Simulation summary

When neutral V(Pd) in IrPd2Te6 (iridium palladium telluride) (P-31m) (27-atom supercell, referenced to the pure elements) is calculated with GGA-PBEsol, the formation enthalpy is 1.54 eV. We ran GGA-PBEsol on the MgZn2Se2Te (100) surface (Imm2) (slab thickness = 8.3 Å) and found that its conduction band minimum below the vacuum level is 3.59 eV. When a freestanding sheet of ordered InSe0.75S0.25 (Pm) (number of layers: 1) is calculated with HSE06+D3 (remark: doubtful), the valence band maximum below the vacuum level is 6.58 eV. When Zn5S2SeTe2 (R3m) is calculated with GGA-PBEsol, the minimum optical phonon frequency ω_min at the Γ point (imaginary modes negative) is 32.91 cm-1.